DFT results

We ran SOGGA on MgScAu2 [Fm-3m] and found that its heat of formation is -0.73 eV atom⁻¹.

We ran SevenNet-l3i5 (machine-learned potential) on Ca3CuSn2 [P4/mmm] and found that its heat of formation is -0.44 eV atom⁻¹.

We ran r2SCAN meta-GGA on Ba3In2As2P2 [C2] and found that its heat of formation is -1.05 eV atom⁻¹.

We ran DFT-LDA on GaAl2As3 [P3m1] and found that its heat of formation is -0.42 eV atom⁻¹.

When BaCaHgF6 [Imm2] is calculated with PBEsol+D3(BJ) (remark: doubtful: it includes the strain energy of another functional's geometry), the heat of formation is -3.08 eV atom⁻¹.

When HfZr5N6 [P4/mmm] is calculated with DFT-LDA, the heat of formation is -2.20 eV atom⁻¹.

We ran MACE-MPA-0 (machine-learned potential) on MgZnCd2Te4 [Cm] and found that its heat of formation is -0.59 eV atom⁻¹.

We ran DFT-LDA on TiCoIrAl [Pmmm] (remark: doubtful: it includes the strain energy of another functional's geometry) and found that its heat of formation is -0.76 eV atom⁻¹.

We ran r2SCAN+rVV10 on TaNi2Si2 [I4/mmm] and found that its heat of formation is -0.53 eV atom⁻¹.

When Ni2Sn3 [P6_3/mmc] is calculated with HSE06 hybrid DFT (remark: doubtful: it includes the strain energy of another functional's geometry), the heat of formation is -0.24 eV atom⁻¹.

When HfTiNi2Si8 [P2/m] is calculated with r2SCAN-L (remark: doubtful: it includes the strain energy of another functional's geometry), the heat of formation is -0.26 eV atom⁻¹.

When K2TiRuO6 [Fm-3m] is calculated with SevenNet-0 (machine-learned potential), the heat of formation is -1.82 eV atom⁻¹.

We ran DFT-LDA on MgRhNi2C [P4/mmm] (remark: doubtful: it includes the strain energy of another functional's geometry) and found that its heat of formation is -0.20 eV atom⁻¹.

We ran optB86b-vdW on PdAuNiSn2 [P3m1] and found that its heat of formation is -0.26 eV atom⁻¹.

We ran r2SCAN+SOC on Ti3Mo3SnGe [R3] and found that its heat of formation is -0.31 eV atom⁻¹.

We ran MS-B86bl on Zr2WTiSi4 [Pm] and found that its heat of formation is -0.57 eV atom⁻¹.

When Pb2BO3Br [P321] is calculated with r2SCAN meta-GGA, the heat of formation is -1.82 eV atom⁻¹.

When Tl3VSe4 [I-43m] is calculated with vdW-DF2, the heat of formation is -0.66 eV atom⁻¹.

We ran PET-OMat-S (machine-learned potential) on Cd3Zn5S8 [P3m1] and found that its heat of formation is -0.73 eV atom⁻¹.

We ran r2SCAN meta-GGA on TlZnF3 [Pm-3m] and found that its heat of formation is -2.35 eV atom⁻¹.

We ran r2SCAN meta-GGA on NiPdSn [I4/mmm] and found that its heat of formation is -0.24 eV atom⁻¹.

We ran DFT-LDA on ZrTi2RuN4 [R3m] (remark: doubtful: it includes the strain energy of another functional's geometry) and found that its heat of formation is -1.76 eV atom⁻¹.

When CsRbCdZn2O4 [Cm] is calculated with MACE-MPA-0+D3(BJ) (machine-learned potential), the heat of formation is -1.42 eV atom⁻¹.

When Mg2RhAu4 [I4/mmm] is calculated with vdW-DF2, the heat of formation is -0.39 eV atom⁻¹.

We ran AM05 on Sc2RuPd [P4/mmm] and found that its heat of formation is -0.76 eV atom⁻¹.

We ran HSE06 hybrid DFT on BeZnPb2SbPAs2 [P1] and found that its heat of formation is -0.04 eV atom⁻¹.

When Cs2BiF6 [P-3m1] is calculated with DFT (PBEsol), the heat of formation is -2.47 eV atom⁻¹.

When CaMgZn2Al2 [P-3m1] is calculated with MS2 (remark: doubtful: it includes the strain energy of another functional's geometry), the heat of formation is -0.16 eV atom⁻¹.

When Cd2Sn2BiAs3 [C2] is calculated with SOGGA, the heat of formation is 0.01 eV atom⁻¹.

We ran r2SCAN meta-GGA on Ba2HgP2 [I4/mmm] and found that its heat of formation is -0.99 eV atom⁻¹.

When Al4N3P [Pmm2] is calculated with PBEsol+D3(BJ), the heat of formation is -1.12 eV atom⁻¹.

When MnFe7N2 [I4/mmm] is calculated with MS-B86bl, the heat of formation is 0.02 eV atom⁻¹.